Compound  Symmetry  System  Method  Remark  Result
NiOBr  Pmmn, no. 59  -  HSE06  doubtful: it includes the strain energy of another functional's geometry  formation energy from the elements -0.74 eV/atom
PbH4  C2/c, no. 15  P = 2 GPa  GW (G₀W₀@HSE06)  -  calculated min. direct gap 6.094 eV
Ti4W5  P-3m1, no. 164  -  HSE03  -  calculated bandgap 0.00 eV
MgCuGaTe3  Cm  -  r²SCAN  doubtful  effective mass of electrons 0.26 m_0